[TPSS] orthorhombic Cr2OTeI2 (space group Pmm2): magnetization M = 1.02 μ_B/atom